Calculated properties

(111)-cut slab of r-phase (R3) HfO2 with 5 cationic layers and vacuum on both sides, indexed on a 5.1 × 5.1 × 5.1 Å cell, bare, faces named by its polarization as cut by LDA on r2SCAN+rVV10 geometries (remark: not checked against measurements) => relative energy of the parent bulk polymorph, referenced to bulk monoclinic P21/c 182.9 meV per cation
substrate-free ZrO2 film with a thickness of 2 cation layers, cut parallel to the (001) plane of the polar Pca21 crystal, polar axis c, bare, faces named by its polarization as cut by r2SCAN+rVV10 (remark: not checked against measurements) => relative energy of the parent bulk polymorph, referenced to bulk monoclinic P21/c 34.8 meV per cation